First-principles data

With r²SCAN+rVV10, we obtain for orthorhombic NbB(010) grown on hexagonal CdS(10-10) a smallest cross-interface atomic separation of 2.46 Å and an interface dipole potential of -0.28 eV.
Calculations on cubic Cs2PbCl6(110) grown on rhombohedral InSe(0001) with r²SCAN+rVV10 yield an ideal work of separation (W_sep) of 0.14 J/m^2, a smallest cross-interface atomic separation of 3.32 Å and an interface dipole potential of 0.22 eV.
With hybrid DFT (HSE06), we obtain for B substituting for Ge at the NiGe(101)/Ge(111) interface (at a coverage of 1.79 × 10¹⁴ atoms cm⁻²) (remark: the Fermi level reaches a band edge; an idealized interface; the same calculation in r2SCAN failed its lab check) a barrier height for electrons (ΦB,n) of 0.74 eV and a ΦBp of 0.01 eV.
Calculations on HfSi2 on Si(001), with segregated Ga with r²SCAN with HSE06 band edges (remark: this method failed its lab check) yield an electron injection barrier of 0.50 eV and a hole injection barrier of 0.62 eV.
Calculations on the TiSe2/monolayer ZrSe3 contact with r²SCAN+rVV10 with HSE06 band edges (remark: this method failed a lab check: a barrier's change between two contacts, against spectra) yield an electron injection barrier of 0.825 eV and a hole injection barrier of 0.399 eV.
Calculations on the cubic ZnSe(100)/tetragonal Ga2AsP(001) [zincblende (100)] heterointerface, coincidence cell 4 with r²SCAN+rVV10 (remark: not checked against measurements) yield a VBM of ZnSe relative to Ga2AsP of -0.30 eV and a CBM of ZnSe relative to Ga2AsP of 0.09 eV.
Calculations on the junction between GaAs and AlAs0.3125P0.5Sb0.1875, strained to GaAs (110) with HSE06+SOC yield a CBM of AlAs0.3125P0.5Sb0.1875 relative to GaAs of -0.084 eV, a VBM of GaAs relative to AlAs0.3125P0.5Sb0.1875 of 0.389 eV, a theoretical band gap of GaAs of 1.304 eV and a theoretical band gap of AlAs0.3125P0.5Sb0.1875 of 1.609 eV.
Calculations on a marcasite-type NiSb2(101)/cubic CaS(100) stack with r²SCAN+rVV10 with HSE06 band edges (remark: this method failed a lab check: a barrier's change between two metals on one substrate) yield an electron injection barrier of 1.68 eV and a hole injection barrier of 1.72 eV.
With r²SCAN+rVV10, we obtain for Ca-terminated orthorhombic perovskite-type CaTiO3(010) covered by Ag(001) an interfacial distance of 2.51 Å.
Calculations on the a-ZrO2/crystalline Hf interface with DFT (r2SCAN) (remark: a learned potential made the glass; this method failed its lab check) yield an effective work function of 3.515 eV.
With r²SCAN+rVV10 with HSE06 band edges, we obtain for a fcc Al(111)/hexagonal perovskite Ba5Ta4O15(0001) stack (remark: this method failed a lab check: a barrier's change between two metals on one substrate) an electron injection barrier of 0.45 eV and a hole injection barrier of 3.90 eV.
Calculations on trigonal Ca(OH)2(0001) grown on cubic TiN(100) with r²SCAN+rVV10 (remark: this method missed its lab check) yield an out-of-plane static εr of the film of 4.31.
Calculations on wolframite-type ZnWO4(010) covered by CuPd(110) with r²SCAN+rVV10 with HSE06 band edges yield an electron injection barrier of 0.97 eV.
With r²SCAN+rVV10, we obtain for hexagonal HfB2(10-11) grown on δ-ZnCl2(010) a smallest cross-interface atomic separation of 1.93 Å and an interface dipole potential of -1.04 eV.
With DFT (r2SCAN), we obtain for nitrogen substituted for germanium or silicon at the interface between SiO2 and the Si0.5Ge0.5(001) substrate (at a coverage of 0.81 × 10¹⁴ atoms cm⁻²) (remark: another sort of site lies lower; an idealized interface; this method failed its lab check) an energy to transfer the dopant from the Si0.5Ge0.5 interior to the interface of -1.95 eV and a ΔV_dopant (electron energy, SiO2 − Si0.5Ge0.5) of -0.05 eV.
With DFT (r2SCAN), we obtain for the a-ZrO2/crystalline Rh3Ru interface, with 4.5 interfacial O atoms per nm² (remark: a learned potential made the glass; this method failed its lab check) an effective work function of 5.303 eV.